PBEsol on rescaled r2SCAN geometries predicts that W [Im-3m] (remark: not checked against measurements) has a bulk ballistic conductance per area at 300 K (along [100]) of 0.989 ×10¹⁵ S/m².